Computed values

| formula | case | theory | remark | result |
|---|---|---|---|---|
| gas-phase reaction Al(CH3)Br2 → Al(CH3)Br + Br | - | r2SCAN-D4//PBE0-D3(BJ) | not checked against measurements | Δ$_{r}$H(298 K) 417.4 kJ mol⁻¹ |
| gas-phase reaction Si(OCH3)3(CH2CH2CH3) + Si(OH)3(Si(OH)3) → Si(OCH3)2(Si(OH)3)(CH2CH2CH3) + Si(OH)3(OCH3) | second reactant: a molecular model of an oxygen vacancy, which is an Si-Si bond; surface modeled: silica | PBE0-D3(BJ)//ωB97X-D3(BJ) | not checked against measurements | Δ$_{r}$H(298 K) -2.2 kJ mol⁻¹ |
| conversion of Rh(acac)(CO) to RhH(acac)I(CO) by vapor-phase oxidative addition of HI | acac: acetylacetonate | PBE0-D3(BJ)//ωB97X-D3(BJ) | the same calculation in ωB97M-V missed its lab check on transition metals' reaction enthalpies | Δ$_{r}$H(298 K) -163.1 kJ mol⁻¹ |
| gas-phase reaction Rh(allyl)(C2H4)2 + H2 → RhH(C2H4)2 + propene | - | ωB97M(2)//PBE0-D3(BJ) | not checked against measurements | ΔH$_{rxn}$ at 298 K 91.6 kJ mol⁻¹ |
| gas-phase reaction Si(NMe2)3(NEtMe) → Si(NHMe)(NMe2)3 + C2H4 | - | r2SCAN-D4//PBE0-D3(BJ) | not checked against measurements | ΔH$_{rxn}$ at 298 K 85.1 kJ mol⁻¹ |
| gas-phase reaction WHBr5 → WBr4 + HBr | - | r2SCAN-D4//PBE0-D3(BJ) | not checked against measurements | ΔH$_{rxn}$ at 298 K 0.5 kJ mol⁻¹ |
| gas-phase reaction GeMe3(OiPr) → GeHMe3 + Me2CO | - | r2SCAN-D4//PBE0-D3(BJ) | not checked against measurements | ΔH$_{rxn}$ at 298 K 88.5 kJ mol⁻¹ |
| gas-phase abstraction Rh(acac)(cod) + H → Rh(CH3C(O)CHC(CH2)O)(cod) + H2 | acac: acetylacetonate, cod: 1,5-cyclooctadiene | r2SCAN-D4//ωB97X-D3(BJ) | the same calculation in ωB97M-V missed its lab check on transition metals' reaction enthalpies | Δ$_{r}$H(298 K) -57.9 kJ mol⁻¹ |
| gas-phase reaction BCl$_{3}$ + N$_{2}$H$_{4}$ → BCl$_{2}$NHNH$_{2}$ + HCl | - | PBE0-D3(BJ)//ωB97X-D3(BJ) | - | Δ$_{r}$H(298 K) -61.9 kJ mol⁻¹ |
| gas-phase reaction MoCl4 + SiH4 → MoHCl3 + SiH3Cl | - | PBE0-D3(BJ) | not checked against measurements | ΔH$_{rxn}$ at 298 K 24.1 kJ mol⁻¹; ΔS$_{rxn}$ at 298 K and 1 bar 28 J/(mol K) |
| gas-phase insertion reaction of SiCl$_{2}$ with Al(CH$_{3}$)$_{3}$ giving Al(SiCl$_{2}$CH$_{3}$)(CH$_{3}$)$_{2}$ | - | r2SCAN-D4//ωB97X-D3(BJ) | - | Δ$_{r}$H(298 K) -167.6 kJ mol⁻¹ |
| gas-phase reaction Ti(OMe)3(OiPr) → TiH(OMe)3 + Me2CO | - | r2SCAN-D4//PBE0-D3(BJ) | not checked against measurements | ΔH$_{rxn}$ at 298 K 205.6 kJ mol⁻¹ |
| gas-phase reaction TaBr5 + SiH4 → TaHBr4 + SiH3Br | - | ωB97M(2)//PBE0-D3(BJ) | not checked against measurements | ΔH$_{rxn}$ at 298 K 37.2 kJ mol⁻¹ |
| the gas-phase reaction PdCp2 + H2O → PdCp(OH) + CpH | - | CCSD(T)//PBE0-D3(BJ) | not checked against measurements; a ground state's spin is unsure | ΔH$_{rxn}$ at 298 K 138.0 kJ mol⁻¹ |
| bimolecular gas-phase abstraction step CH$_{3}$ + TiBr$_{4}$ → CH$_{3}$Br + TiBr$_{3}$ | - | ωB97M-V//ωB97X-D3(BJ) | this method missed its lab check on transition metals' reaction enthalpies | Δ$_{r}$H(298 K) -21.1 kJ mol⁻¹; Gibbs free energy of the products relative to the reactants at 100 °C and 1 bar -30.7 kJ mol⁻¹; Gibbs free energy of the products relative to the reactants at 200 °C and 1 bar -33.1 kJ mol⁻¹; Gibbs free energy of the products relative to the reactants at 300 °C and 1 bar -35.2 kJ mol⁻¹; Gibbs free energy of the products relative to the reactants at 400 °C and 1 bar -37.3 kJ mol⁻¹ |
| gas-phase reaction Si(CH3)3(OCH3) + Si(NH2)4 → Si(CH3)3(NH2) + Si(NH2)3(OCH3) | second reactant: a molecular model of an amino group; surface modeled: silicon nitride | ωB97M-V//ωB97X-D3(BJ) | not checked against measurements | Δ$_{r}$H(298 K) 2.9 kJ mol⁻¹; Gibbs free energy of the products relative to the reactants at 100 °C and 1 bar -7.7 kJ mol⁻¹; Gibbs free energy of the products relative to the reactants at 200 °C and 1 bar -10.5 kJ mol⁻¹; Gibbs free energy of the products relative to the reactants at 300 °C and 1 bar -13.3 kJ mol⁻¹; Gibbs free energy of the products relative to the reactants at 400 °C and 1 bar -16.1 kJ mol⁻¹ |
| gas-phase reaction Al(CH3CH(CH3)O)(CH3)2 + Si(O)(OSiH3)2 → Al(OSi(CH3)(OSiH3)2)(CH3CH(CH3)O)(CH3) | second reactant: a molecular model of a silanone, which is an Si=O; surface modeled: silica | r2SCAN-D4//ωB97X-D3(BJ) | not checked against measurements; the new group bends back onto the metal, which a surface may not allow | Δ$_{r}$H(298 K) -370.8 kJ mol⁻¹ |
| the gas-phase reaction Zn(C2H5)(dmap) → Zn(C2H5)(CH3) + CH3N(CH3)CH2CHO | dmap: 1-dimethylamino-2-propoxide | RPBE//PBE0-D3(BJ) | not checked against measurements | Δ$_{r}$H(298 K) 78.2 kJ mol⁻¹ |
| the gas-phase abstraction RhF6 + CH3 → RhF5 + CH3F | - | PW6B95-D3(BJ)//ωB97X-D3(BJ) | the same calculation in ωB97M-V missed its lab check on transition metals' reaction enthalpies | Δ$_{r}$H(298 K) -294.3 kJ mol⁻¹ |
| the gas-phase ligand exchange Ga(C2H5)3 + AlCl3 → Ga(C2H5)2Cl + Al(C2H5)Cl2 | - | PBE0-D3(BJ)//ωB97X-D3(BJ) | not checked against measurements | Δ$_{r}$H(298 K) -17.7 kJ mol⁻¹ |
| gas-phase reaction CuI → Cu + I | - | r2SCAN-D4//PBE0-D3(BJ) | not checked against measurements | Δ$_{r}$H(298 K) 276.1 kJ mol⁻¹ |
| gas-phase protolysis RhCp(CO)2 + HI → RhI(CO)2 + CpH | - | PW6B95-D3(BJ)//ωB97X-D3(BJ) | the same calculation in ωB97M-V missed its lab check on transition metals' reaction enthalpies | Δ$_{r}$H(298 K) 68.2 kJ mol⁻¹ |
| gas-phase ligand-exchange reaction SiF$_{4}$ + Al(CH$_{3}$)$_{2}$Cl → SiClF$_{3}$ + Al(CH$_{3}$)$_{2}$F | - | PBE0-D3(BJ)//ωB97X-D3(BJ) | not checked against measurements | Δ$_{r}$H(298 K) 31.4 kJ mol⁻¹ |
| the gas-phase reaction SiCl3N(CH3)2 → CH3NCH2 + SiHCl3 | - | r2SCAN-D4//PBE0-D3(BJ) | not checked against measurements | Δ$_{r}$H(298 K) 168.9 kJ mol⁻¹ |